Simulation summary

CdMgSSe [P3m1, No. 156], +1.5% equibiaxial strain in (0001), other strain components zero; revTPSS; E(ε) − E(0): 4.001 meV per atom; ⟨σ_∥⟩ (tension positive): 1.675 GPa
Ba₂SrTi₃O₉ [P4mm, No. 99], under biaxial strain of +1.2% in the (001) plane; PET-OMAD-S (machine-learned potential); E(ε) − E(0): 3.354 meV per atom; ⟨σ_∥⟩ (tension positive): 3.523 GPa
LiNbO2 [P63/mmc], +2% biaxial strain in the (11-20) plane; PET-MAD-S 1.6 (machine-learned potential); E(ε) − E(0): 6.933 meV per atom; ⟨σ_∥⟩ (tension positive): 5.553 GPa
Nb₄MnC₂S₄ [P2/m, No. 10], uniaxial [100] strain of +1%; MACE-MPA-0 (machine-learned potential); E(ε) − E(0): 0.885 meV per atom; σ_uniaxial (tensile > 0): 1.878 GPa
α-BeSO₄, uniaxial [110] strain of -3%; DFT-PBEsol; E(ε) − E(0): 2.350 meV per atom; σ_uniaxial (tensile > 0): -1.593 GPa
Sn₄PbGe₃ [Pm, No. 6], sheared by +2.25% between the [010] and [001] axes; GFN1-xTB (tight binding); E(ε) − E(0): 0.662 meV per atom; tangential stress: 0.281 GPa
CuPt-ordered Ga₂PAs, uniaxial [0001] strain of +1.6%; GFN1-xTB (tight binding); E(ε) − E(0): 1.942 meV per atom; σ_uniaxial (tensile > 0): 1.676 GPa
WMo₃ [P2/m, No. 10], uniaxial [001] strain of +1.2%; SevenNet-l3i5 (machine-learned potential); E(ε) − E(0): 1.104 meV per atom; σ_uniaxial (tensile > 0): 1.873 GPa
VSeTe, ultrathin sheet, uniaxial strain ε_xx = +3%, x ∥ shortest lattice vector; PET-OMat-S+D3(BJ) (machine-learned potential); E(ε) − E(0): 4.687 meV per atom; σ_2D (uniaxial, tensile positive): 1.481 N/m
ScGeSe₂I [I4̄m2, No. 119], -2.4% equibiaxial strain in (001), other strain components zero; DFT-PBEsol; E(ε) − E(0): 9.859 meV per atom; ⟨σ_∥⟩ (tension positive): -2.368 GPa
YScGaN3 [Cm], +1.5% biaxial strain in the (001) plane; PET-MAD-S 1.6+D3(BJ) (machine-learned potential); E(ε) − E(0): 6.048 meV per atom; ⟨σ_∥⟩ (tension positive): 5.291 GPa
HFeO2 [Pmn21], +1.6% biaxial strain in the (001) plane; SevenNet-l3i5 (machine-learned potential); E(ε) − E(0): 3.609 meV per atom; ⟨σ_∥⟩ (tension positive): 4.107 GPa
Rb₂Au₂I₅Cl [Cm, No. 8], -3% equibiaxial strain in (100), other strain components zero; DFT (LDA); E(ε) − E(0): 15.32 meV per atom; ⟨σ_∥⟩ (tension positive): -2.639 GPa
Pb₂ZrTiO₆ [Pmm2, No. 25], uniaxial [001] strain of -1%; DFT-PBE; E(ε) − E(0): 0.185 meV per atom; σ_uniaxial (tensile > 0): -0.219 GPa
Au₅Ag [P2/m, No. 10], under biaxial strain of -1.2% in the (001) plane; DFT-PBE (remark: doubtful); E(ε) − E(0): 2.510 meV per atom
SrCaTi₂O₆ [I4̄2m, No. 121], under biaxial strain of -0.8% in the (001) plane; DFT-PBEsol; E(ε) − E(0): 1.573 meV per atom; ⟨σ_∥⟩ (tension positive): -2.603 GPa
Cu₂FeSnSe₄ [Fmm2, No. 42], under biaxial strain of -1.6% in the (100) plane; MACE-MPA-0 (machine-learned potential); E(ε) − E(0): 3.272 meV per atom; ⟨σ_∥⟩ (tension positive): -1.391 GPa
GeSb₂STe₃, ultrathin sheet, uniaxial strain of +3% in the sheet plane, transverse to the shortest primitive vector, no Poisson relaxation; DFT-r2SCAN; E(ε) − E(0): 4.085 meV per atom; σ_2D (uniaxial, tensile positive): 2.034 N/m
LaLuO₃ [P2₁/m, No. 11], under biaxial strain of +1% in the (001) plane; MACE-MPA-0 (machine-learned potential); E(ε) − E(0): 1.002 meV per atom; ⟨σ_∥⟩ (tension positive): 1.051 GPa
YLuTa2O8 [C2], +3% uniaxial strain along [010], other dimensions held; MACE-MPA-0 (machine-learned potential); E(ε) − E(0): 7.407 meV per atom; σ_uniaxial (tensile > 0): 6.008 GPa
HfSiC₂ [P3m1, No. 156], +2% uniaxial deformation along [0001], cell otherwise fixed; MACE-MPA-0 (machine-learned potential) (remark: doubtful: it relaxed to a cell whose proportions differ from the given one's by over 8%); E(ε) − E(0): 2.471 meV per atom; σ_uniaxial (tensile > 0): 2.837 GPa
Sn₂Ge₃Se₅ [C2/m, No. 12], under biaxial strain of -1% in the (001) plane; PET-OMAD-S (machine-learned potential); E(ε) − E(0): 1.447 meV per atom; ⟨σ_∥⟩ (tension positive): -0.955 GPa
Hf₂Zr₃O₁₀ [I4/mmm, No. 139], under biaxial strain of +3% in the (001) plane; MACE-MPA-0 (machine-learned potential); E(ε) − E(0): 35.48 meV per atom; ⟨σ_∥⟩ (tension positive): 16.18 GPa
Ca3AsSb [Pmm2], -1% biaxial strain in the (001) plane; DFT-PBE; E(ε) − E(0): 1.515 meV per atom; ⟨σ_∥⟩ (tension positive): -0.633 GPa